Calculated properties

2H-AlN, Mg_Al-B_Al pair, charge +1, spin 1, about Cs symmetry, nucleus: Al with 4 N at 1.87 to 1.92 Å, 1.92 Å from the atom with the most spin / r²SCAN on HSE06 geometries (remark: the isotropic part lacks core polarization) / ²⁷Al isotropic hyperfine coupling constant -12.6 MHz / axial part b of the aluminum-27 hyperfine interaction (A∥ = A_iso + 2b) 0.53 MHz
amorphous-phase Ga2O3, 13 O atoms (those within 4 Å of the defect) at interstitial H (charge -1; as H on metal; nearest metals Ga at 1.5 Å, Ga at 2.5 Å, Ga at 2.8 Å, Ga at 3.0 Å and Ga at 3.2 Å) / r²SCAN (remark: not checked against measurements; a learned potential made the glass; usually not the lowest form at this charge; includes a lasting rearrangement of the glass; without the cell's charged background, about 0.2 eV higher per unit of positive charge) / average defect-induced change in the initial-state O 1s binding energy of the same atoms -0.20 eV
cubic NiAl intermetallic (Pm-3m, #221), step kink (step edge ∥ [1-11]) on the (110) surface, unreconstructed, from the vicinal (6 5 -2) and (10 7 -2) surfaces with kinks 8.3 and 11.6 Å apart and terraces 7.7 and 8.5 Å wide, mean of its four sorts of kink / LDA on rescaled PBEsol geometries (remark: the same calculation in r2SCAN+rVV10 missed its lab check; not converged with the slab's thickness or the k-mesh; negative in at least one functional, perhaps from numerical error or the kinks' interaction) / kink energy 306 meV
amorphous oxide with a metal composition of In:Ga:Zn = 1:3:6, Ga atom (bonded to 5 O; to 4 O without the defect; 3.46 Å from the defect) at interstitial H (charge -1; as H on metal; nearest metals Zn at 1.7 Å, Zn at 1.9 Å, Zn at 2.0 Å, Zn at 3.1 Å and Zn at 3.4 Å) / r²SCAN (remark: not checked against measurements; a learned potential made the glass; usually not the lowest form at this charge; includes a lasting rearrangement of the glass; without the cell's charged background, about 0.2 eV higher per unit of positive charge; with the core hole its sign may differ) / initial-state contribution to the Ga 1s binding energy shift from the average over Ga atoms in the defect-free film -0.14 eV / initial-state Ga 1s core-level binding energy shift relative to the same atom in the defect-free structure -0.23 eV
gaseous Mg(SH), name: (sulfanyl)magnesium / binary-encounter-Bethe (BEB) theory on G0W0 levels//ωB97X-D3(BJ) (remark: not checked against measurements) / electron energy at the ionization cross section maximum 48 eV
NiSi (Pnma), P on Si's site near Si on Ni's site / RPBE (remark: not checked against measurements) / formation energy relative to the P_Ni substitution -0.17 eV
baddeleyite (O2Zr), point defect Mn_Zr, charge -2, spin 5/2, about C1 symmetry, nucleus: O with 2 Zr at 1.98 to 2.07 Å and 1 Mn at 2.12 Å, 2.12 Å from the atom with the most spin / r²SCAN on HSE06 geometries / ¹⁷O quadrupolar coupling constant C_Q -0.76 MHz / N↑ − N↓ in the atom's Voronoi cell 0.050 electrons
bare tetragonal SrTiO3(001), SrO-ended, ordered monolayer of the amine C18H39N (R-NH2 → RNH2*, R = octadecyl), 3.3 molecules per nm², 1 per cell / rev-vdW-DF2 (remark: this kind of calculation missed its lab check; such changes were mostly too negative) / work function change upon coating (vacuum level shift, no band bending) 0.18 eV
polar o-phase ZrO2 (Pca21, No. 29) with S at an anion-site fraction of 3.12%, stress-free, Zr32O62S2 cell, uniform polarization reversal with the polar and spacer layers swapping roles / r²SCAN (remark: the same calculation in r2SCAN+rVV10 missed its lab check; real films switch at far lower fields) / E_c,int from the path's maximum slope, forward direction 11.0 MV/cm / E_c,int from the path's maximum slope, backward direction 7.1 MV/cm
MgZn7Se8 (F-43m), Sb on Mg's site, an ordered alloy / r²SCAN with HSE06 band edges (remark: such peaks were too low in GaN) / PL peak position for radiative electron capture by the +2 charge state 1.65 eV
RuAl(110) with 1.0 chlorine atoms per square nanometre on the terrace, etch step *RuCl + *Cl → RuCl2(g) (the Ru is an adatom, and takes Cl from the terrace), 1.00 nm² cell / transition-state theory on RPBE//r²SCAN+rVV10 (remark: not checked against measurements; a higher saddle may lie on the way; a lower path may exist; its electronic state is in doubt; r2SCAN+rVV10's magnetism here may be an artefact; the products lie above the transition state) / log10 k for crossing the barrier at 25 °C (k in s⁻¹) -2.5 / log10 k for crossing the barrier at 250 °C (k in s⁻¹) 3.9 / log10 k for crossing the barrier at 600 °C (k in s⁻¹) 7.3
reaction HCOOH* → HCO* + OH* on Ru(0001) precovered with 2.9 tmm per nm², 1.02 nm² cell, tmm: trimethylenemethane / rev-vdW-DF2 (remark: this method missed its lab check on clean surfaces' barriers; any barrier to entering the layer is left out) / E_TS relative to the gas-phase reactant -0.30 eV